DFT results

r²SCAN with HSE06 band edges gives ScCu on a Si(001) substrate (remark: this method failed its lab check) an n-type barrier height of 0.14 eV and a p-type barrier height of 0.98 eV.
HSE06 + SOC predicts that the junction between Si₀.₇₁₈₇₅Ge₀.₂₅Sn₀.₀₃₁₂₅ and SiSn (Sn fraction 0.0625) on Si(110) has a CBM of Si₀.₉₃₇₅Sn₀.₀₆₂₅ relative to Si₀.₇₁₈₇₅Ge₀.₂₅Sn₀.₀₃₁₂₅ of -0.076 eV, a VBM of Si₀.₇₁₈₇₅Ge₀.₂₅Sn₀.₀₃₁₂₅ relative to Si₀.₉₃₇₅Sn₀.₀₆₂₅ of 0.120 eV, a computed energy gap of Si₀.₇₁₈₇₅Ge₀.₂₅Sn₀.₀₃₁₂₅ of 0.734 eV and a computed energy gap of Si₀.₉₃₇₅Sn₀.₀₆₂₅ of 0.778 eV.
r²SCAN+rVV10 predicts that TaN(101̄1) (ε-TaN structure) covered by Pb(111) has a work of interfacial separation per unit area of 1.45 J/m2, a W_adh (upper limit 2 × metal surface energy) of 0.93 J/m2, a wetting angle of 0 ° and an interfacial distance of 2.09 Å.
r²SCAN+rVV10 gives the TiTe₂(0001) [P3̄m1]/RbIO₃(112̄0) [R3m] interface (remark: this method failed a lab check: work of separation) an interface separation energy of 0.24 J/m2.
r²SCAN+rVV10 gives the YP(100) [Fm3̄m]/SrNb₂O₆(011) [P2₁/c] interface (remark: this method failed a lab check: work of separation) an interface separation energy of 0.72 J/m2.
r²SCAN+rVV10 gives Ta₂Si(101) (CuAl2 type) covered by Au(001) a work of interfacial separation per unit area of 3.44 J/m2, a W_adh (upper limit 2 × metal surface energy) of 2.79 J/m2, a wetting angle of 0 ° and an interfacial distance of 1.67 Å.
r²SCAN with HSE06 band edges predicts that Yb₃Ge₅ on a ZnO(0001) substrate (remark: this method failed its lab check) has an n-type barrier height of -0.40 eV and a p-type barrier height of 2.90 eV.
r²SCAN+rVV10 gives B-terminated ZrB₂(0001) (aluminium diboride type) covered by AgMg(110) a work of interfacial separation per unit area of 3.25 J/m2, a W_adh (upper limit 2 × metal surface energy) of 2.18 J/m2, a wetting angle of 0 ° and an interfacial distance of 2.04 Å.
r²SCAN+rVV10 predicts that the HfO₂(210) [Pca2₁]/TiAl(101) [P4/mmm] interface (remark: this method missed its lab check) has a film's out-of-plane static permittivity of 19.6.
r²SCAN with hybrid band edges gives amorphous AlLuO₃ on top of InAs (remark: a learned potential made the glass; this method failed its lab check) an electron barrier height of 3.358 eV and a hole barrier height of 2.803 eV.
r²SCAN+rVV10 with HSE06 band edges predicts that a NiAs(101̄0) [P6₃/mmc] contact to Si₂CN₄(100) [Aea2] (remark: this method failed a lab check: a barrier's change between two metals on one substrate) has an n-type barrier height of 3.37 eV and a p-type barrier height of 2.40 eV.
r²SCAN with HSE06 band edges gives HfGa₃ on a 3C-SiC(110) substrate (remark: this method failed its lab check) an n-type barrier height of 0.69 eV and a p-type barrier height of 1.54 eV.
r²SCAN with HSE06 band edges gives Au3Cu on GaAs(110) (remark: this method failed its lab check) an n-type barrier height of 0.84 eV and a p-type barrier height of 0.39 eV.
r²SCAN+rVV10 predicts that the Ta₂Te₃(201̄) [C2/m]/Sb₂Te₂Se(0001) [R3̄m] interface (remark: this method failed a lab check: work of separation) has an interface separation energy of 0.25 J/m2.
r²SCAN+rVV10 gives the Co₂FeAl(111) [Fm3̄m]/NiSb(0001) [P6₃/mmc] interface a shortest interatomic distance across the interface of 2.41 Å and a V_CPD of -0.56 eV.
r²SCAN+rVV10 with HSE06 band edges gives a PdTe(101̄1) [P6₃/mmc] contact to TeO₃(123̄2) [R3̄c] (remark: this method failed a lab check: a barrier's change between two metals on one substrate) an n-type barrier height of -0.04 eV and a p-type barrier height of 3.19 eV.
r2SCAN meta-GGA gives largely disordered BePd on amorphous ZrO2 with 4.5 O/nm² between them (remark: a learned potential made the glass; this method failed its lab check) an effective gate work function φm,eff of 3.985 eV.
r²SCAN+rVV10 predicts that PtSeS on PtS2 has an interface binding energy of 14.89 meV Å⁻², an interlayer distance of 3.296 Å and an interface dipole of 0.026 eV.
HSE06 hybrid DFT predicts that I-42d ZnSnP2(110) on I-42d CuInS2(110) (remark: not checked against measurements) has a VBM of ZnSnP₂ relative to CuInS₂ of 0.18 eV and a CBM of ZnSnP₂ relative to CuInS₂ of 0.71 eV.
r²SCAN+rVV10 gives TiAl(101) on Al-ended Ti2AlN(0001) (211 MAX structure) a work of interfacial separation per unit area of 3.01 J/m2, a W_adh (upper limit 2 × metal surface energy) of 3.01 J/m2, a wetting angle of 62 ° and an interfacial distance of 2.31 Å.
r²SCAN+rVV10 predicts that I4/mmm SnF4(001) on P63/mmc SrCuAs(10-10) has an interface separation energy of 1.37 J/m2, a shortest interatomic distance across the interface of 2.23 Å and an interface dipole of 3.64 eV.
r²SCAN+rVV10 with HSE06 band edges predicts that CaBr₂(100) [Pnnm]/HfZrO₄(110) [P1̄] [baddeleyite (110)] has a VBM of CaBr₂ relative to HfZrO₄ of 0.23 eV and a CBM of CaBr₂ relative to HfZrO₄ of 0.74 eV.
HSE06 with r²SCAN's spin-orbit shift gives 1L-WSeS/1L-Mo₀.₂₅W₀.₇₅Se₂ a computed energy gap of Mo₀.₂₅W₀.₇₅Se₂ of 1.741 eV and a computed energy gap of WSeS of 1.904 eV.
r²SCAN+rVV10 predicts that the HfTe₂(0001) [P3̄m1]/Bi₂In₄S₉(101) [P2₁/m] interface (remark: this method failed a lab check: work of separation) has an interface separation energy of 0.26 J/m2.